Calculations on the (001) facet of Pd4Te (palladium telluride) (space group No. 114) (film thickness 5.7 Å) with rVV10 (remark: doubtful: it includes the strain energy of another functional's geometry) yield a surface energy γ of 1.18 J m⁻².
Calculations on the (001) surface of Ta2NbC3 (space group Cmcm) (4.4 Å film) with LDA (remark: doubtful: it includes the strain energy of another functional's geometry) yield a surface energy γ of 2.28 J m⁻².
With HISS, we obtain for the (10-10) facet of Fr2ThI6 (francium thorium iodide) (space group No. 164) (film thickness 14.5 Å) (remark: doubtful: it includes the strain energy of another functional's geometry) a surface energy γ of 0.05 J m⁻².
With HSE06, we obtain for the (100) facet of BiSO (space group No. 139) (film thickness 3.9 Å) (remark: doubtful: it includes the strain energy of another functional's geometry) a surface energy γ of 0.30 J m⁻².
Calculations on the (100) facet of intermetallic Pd4AuIn (space group No. 12) (film thickness 16.8 Å) with PBEsol yield a surface energy γ of 1.76 J m⁻².
Calculations on the (010) facet of Ca2AlSi (calcium aluminum silicide) (space group No. 38) (film thickness 15.5 Å) with PBEsol yield a surface energy γ of 0.98 J m⁻².
With HSE12, we obtain for the (11-20) facet of intermetallic CoCuSnBi (space group No. 156) (film thickness 6.1 Å) (remark: doubtful: it includes the strain energy of another functional's geometry) a surface energy γ of 1.05 J m⁻².
Calculations on the (10-10) facet of InBiSe2 (indium bismuth selenide) (space group No. 166) (film thickness 8.5 Å) with HISS+SOC (remark: doubtful: it includes the strain energy of another functional's geometry) yield a surface energy γ of 0.30 J m⁻².